With r2SCAN, we obtain for AlBi2Ti4 (#140) a bismuth 6p occupation number per atom of 3.8 and a centre of gravity of the occupied Bi 6p states with respect to the Fermi energy of -3.11 eV.
With r2SCAN, we obtain for MgRhCuGa (Pmmm) a mean Bader effective charge Q_B of Mg of 1.60 e, a mean Bader effective charge Q_B of Rh of -1.25 e, a mean Bader effective charge Q_B of Cu of -0.56 e and a mean Bader effective charge Q_B of Ga of 0.21 e.
Calculations on AlFe2 (#62) with r2SCAN yield an electronic density of states at the Fermi level N(E_F) of 0.49 per eV per atom.
Calculations on CaLaNiZn (#38) with r2SCAN yield a bulk modulus B_0 of 43 GPa.
Calculations on CoPtZn2 (#225) with r2SCAN yield a total magnetic moment per atom of 0.00 μB/atom.
Calculations on LaPRh2Sb (#129) with r2SCAN yield a single-crystal elastic constant C11 of 226 GPa, a single-crystal elastic constant C12 of 86.6 GPa, a single-crystal elastic constant C13 of 99.2 GPa, a single-crystal elastic constant C33 of 214 GPa, a single-crystal elastic constant C44 of 63.6 GPa and a single-crystal elastic constant C66 of 56.9 GPa.
Calculations on Rb2Se3Tl2 (#12) with r2SCAN+rVV10 yield a ⟨V_Bader⟩(Rb) of 29.5 Å³, a ⟨V_Bader⟩(Tl) of 31.6 Å³ and a ⟨V_Bader⟩(Se) of 41.2 Å³.
With r2SCAN+U, we obtain for Mo2O13V4 (#1) a single-crystal elastic constant C44 of 45.1 GPa, a single-crystal elastic constant C55 of 43.9 GPa, a single-crystal elastic constant C66 of 65.3 GPa, a single-crystal elastic constant C14 of -2.5 GPa, a single-crystal elastic constant C15 of -7.7 GPa and a single-crystal elastic constant C16 of 14.3 GPa.